First-principles data

scalar-relativistic LDA predicts that an isolated system of one neutral aluminum atom and one neutral cesium atom (lowest electronic state found, unrestricted calculation) (remark: unlike r2SCAN's) has a number of spin-up minus spin-down electrons with the atoms 0.5 Å apart of 2, a number of spin-up minus spin-down electrons with the atoms 0.8 Å apart of 2, a number of spin-up minus spin-down electrons with the atoms 0.9 Å apart of 2 and a number of spin-up minus spin-down electrons with the atoms 1 Å apart of 2.
scalar-relativistic r2SCAN gives an isolated system of one neutral tellurium atom and one neutral lead atom (lowest electronic state found, unrestricted calculation) a number of spin-up minus spin-down electrons with the atoms 1.6 Å apart of 0.00, a number of spin-up minus spin-down electrons with the atoms 1.8 Å apart of 0.00, a number of spin-up minus spin-down electrons with the atoms 2 Å apart of 0.00, a number of spin-up minus spin-down electrons with the atoms 2.2 Å apart of 0.00 and a number of spin-up minus spin-down electrons with the atoms 2.4 Å apart of 0.00.
scalar-relativistic r2SCAN predicts that an isolated system of one neutral chromium atom and one neutral cesium atom (lowest electronic state found, unrestricted calculation) has a number of spin-up minus spin-down electrons with the atoms 1.4 Å apart of 3, a number of spin-up minus spin-down electrons with the atoms 1.5 Å apart of 3, a number of spin-up minus spin-down electrons with the atoms 1.6 Å apart of 3, a number of spin-up minus spin-down electrons with the atoms 1.8 Å apart of 5, a number of spin-up minus spin-down electrons with the atoms 2 Å apart of 5 and a number of spin-up minus spin-down electrons with the atoms 2.2 Å apart of 5.
scalar-relativistic ωB97M-V gives an isolated system of one neutral neon atom and one neutral lutetium atom (lowest electronic state found, unrestricted calculation) (remark: unlike r2SCAN's) a number of spin-up minus spin-down electrons with the atoms 0.7 Å apart of 3 and a number of spin-up minus spin-down electrons with the atoms 0.8 Å apart of 3.
scalar-relativistic LDA gives an isolated system of one neutral fluorine atom and one neutral tungsten atom (lowest electronic state found, unrestricted calculation) (remark: unlike r2SCAN's) a number of spin-up minus spin-down electrons with the atoms 1.6 Å apart of 3.
scalar-relativistic ωB97M-V gives an isolated system of one neutral germanium atom and one neutral iodine atom (lowest electronic state found, unrestricted calculation) (remark: unlike r2SCAN's) a number of spin-up minus spin-down electrons with the atoms 0.7 Å apart of 1.
scalar-relativistic Hartree-Fock predicts that an isolated system of one neutral arsenic atom and one neutral lutetium atom (lowest electronic state found, unrestricted calculation) (remark: unlike r2SCAN's) has a number of spin-up minus spin-down electrons with the atoms 1.6 Å apart of 2.
scalar-relativistic PBE0 predicts that an isolated system of one neutral cobalt atom and one neutral copper atom (lowest electronic state found, unrestricted calculation) (remark: unlike r2SCAN's) has a number of spin-up minus spin-down electrons with the atoms 0.5 Å apart of 0.00 and a number of spin-up minus spin-down electrons with the atoms 0.9 Å apart of 0.00.
scalar-relativistic r2SCAN predicts that an isolated system of one neutral iridium atom and one neutral thallium atom (lowest electronic state found, unrestricted calculation) has a number of spin-up minus spin-down electrons with the atoms 1.8 Å apart of 2, a number of spin-up minus spin-down electrons with the atoms 2 Å apart of 2, a number of spin-up minus spin-down electrons with the atoms 2.2 Å apart of 2 and a number of spin-up minus spin-down electrons with the atoms 2.4 Å apart of 2.
scalar-relativistic PBE0 gives an isolated system of one neutral niobium atom and one neutral thallium atom (lowest electronic state found, unrestricted calculation) (remark: unlike r2SCAN's) a number of spin-up minus spin-down electrons with the atoms 0.45 Å apart of 4.
scalar-relativistic Hartree-Fock predicts that a single gas-phase pair of neutral Ti atoms (lowest electronic state found, unrestricted calculation) (remark: unlike r2SCAN's) has a number of spin-up minus spin-down electrons with the atoms 1.8 Å apart of 0.00.
scalar-relativistic r2SCAN gives an isolated system of one neutral yttrium atom and one neutral thallium atom (lowest electronic state found, unrestricted calculation) (remark: spin-contaminated, so the true ground state's may differ) a number of spin-up minus spin-down electrons with the atoms 2.2 Å apart of 2, a number of spin-up minus spin-down electrons with the atoms 2.4 Å apart of 2 and a number of spin-up minus spin-down electrons with the atoms 2.6 Å apart of 2.
scalar-relativistic r2SCAN predicts that an isolated system of one neutral ruthenium atom and one neutral mercury atom (lowest electronic state found, unrestricted calculation) has a number of spin-up minus spin-down electrons with the atoms 1.6 Å apart of 2, a number of spin-up minus spin-down electrons with the atoms 1.8 Å apart of 2, a number of spin-up minus spin-down electrons with the atoms 2 Å apart of 2, a number of spin-up minus spin-down electrons with the atoms 2.2 Å apart of 4, a number of spin-up minus spin-down electrons with the atoms 2.4 Å apart of 4 and a number of spin-up minus spin-down electrons with the atoms 2.6 Å apart of 4.
scalar-relativistic MP2 gives an isolated pair of neutral B and Xe atoms (lowest electronic state found, spin-unrestricted) (remark: unlike r2SCAN's) a number of spin-up minus spin-down electrons with the atoms 1.2 Å apart of 1, a number of spin-up minus spin-down electrons with the atoms 1.3 Å apart of 1, a number of spin-up minus spin-down electrons with the atoms 1.4 Å apart of 1, a number of spin-up minus spin-down electrons with the atoms 1.5 Å apart of 1 and a number of spin-up minus spin-down electrons with the atoms 1.6 Å apart of 1.
scalar-relativistic PBE0 predicts that an isolated pair of neutral Fe and Lu atoms (lowest electronic state found, spin-unrestricted) (remark: unlike r2SCAN's) has a number of spin-up minus spin-down electrons with the atoms 2 Å apart of 3.
scalar-relativistic r2SCAN gives an isolated pair of neutral Te and Lu atoms (lowest electronic state found, spin-unrestricted) a number of spin-up minus spin-down electrons with the atoms 0.4 Å apart of 1, a number of spin-up minus spin-down electrons with the atoms 0.45 Å apart of 1, a number of spin-up minus spin-down electrons with the atoms 0.5 Å apart of 1, a number of spin-up minus spin-down electrons with the atoms 0.6 Å apart of 1, a number of spin-up minus spin-down electrons with the atoms 0.7 Å apart of 1 and a number of spin-up minus spin-down electrons with the atoms 0.8 Å apart of 1.
scalar-relativistic MP2 predicts that an isolated system of one neutral boron atom and one neutral bromine atom (lowest electronic state found, unrestricted calculation) (remark: unlike r2SCAN's) has a number of spin-up minus spin-down electrons with the atoms 0.7 Å apart of 0.00.
scalar-relativistic r2SCAN predicts that an isolated system of one neutral tin atom and one neutral lutetium atom (lowest electronic state found, unrestricted calculation) has a number of spin-up minus spin-down electrons with the atoms 0.4 Å apart of 3, a number of spin-up minus spin-down electrons with the atoms 0.45 Å apart of 3, a number of spin-up minus spin-down electrons with the atoms 0.5 Å apart of 3, a number of spin-up minus spin-down electrons with the atoms 0.6 Å apart of 3, a number of spin-up minus spin-down electrons with the atoms 0.7 Å apart of 3 and a number of spin-up minus spin-down electrons with the atoms 0.8 Å apart of 3.
scalar-relativistic r2SCAN gives an isolated system of one neutral titanium atom and one neutral technetium atom (lowest electronic state found, unrestricted calculation) (remark: spin-contaminated, so the true ground state's may differ) a number of spin-up minus spin-down electrons with the atoms 1.8 Å apart of 1.
scalar-relativistic PBE0 predicts that an isolated system of one neutral cobalt atom and one neutral gold atom (lowest electronic state found, unrestricted calculation) (remark: unlike r2SCAN's) has a number of spin-up minus spin-down electrons with the atoms 1 Å apart of 0.00 and a number of spin-up minus spin-down electrons with the atoms 1.5 Å apart of 4.
scalar-relativistic r2SCAN gives an isolated system of one neutral scandium atom and one neutral palladium atom (lowest electronic state found, unrestricted calculation) a number of spin-up minus spin-down electrons with the atoms 0.25 Å apart of 1, a number of spin-up minus spin-down electrons with the atoms 0.3 Å apart of 1, a number of spin-up minus spin-down electrons with the atoms 0.35 Å apart of 1, a number of spin-up minus spin-down electrons with the atoms 0.4 Å apart of 1, a number of spin-up minus spin-down electrons with the atoms 0.45 Å apart of 1 and a number of spin-up minus spin-down electrons with the atoms 0.5 Å apart of 3.
scalar-relativistic r2SCAN gives an isolated system of one neutral potassium atom and one neutral yttrium atom (lowest electronic state found, unrestricted calculation) a number of spin-up minus spin-down electrons with the atoms 2.4 Å apart of 2, a number of spin-up minus spin-down electrons with the atoms 2.6 Å apart of 2, a number of spin-up minus spin-down electrons with the atoms 2.8 Å apart of 2 and a number of spin-up minus spin-down electrons with the atoms 3 Å apart of 2.
scalar-relativistic ωB97M-V gives an isolated system of one neutral phosphorus atom and one neutral titanium atom (lowest electronic state found, unrestricted calculation) (remark: unlike r2SCAN's) a number of spin-up minus spin-down electrons with the atoms 1.1 Å apart of 1, a number of spin-up minus spin-down electrons with the atoms 1.4 Å apart of 1 and a number of spin-up minus spin-down electrons with the atoms 1.5 Å apart of 1.
scalar-relativistic r2SCAN gives an isolated system of one neutral oxygen atom and one neutral gold atom (lowest electronic state found, unrestricted calculation) a number of spin-up minus spin-down electrons with the atoms 1.1 Å apart of 1, a number of spin-up minus spin-down electrons with the atoms 1.2 Å apart of 1, a number of spin-up minus spin-down electrons with the atoms 1.3 Å apart of 1, a number of spin-up minus spin-down electrons with the atoms 1.4 Å apart of 1, a number of spin-up minus spin-down electrons with the atoms 1.5 Å apart of 1 and a number of spin-up minus spin-down electrons with the atoms 1.6 Å apart of 1.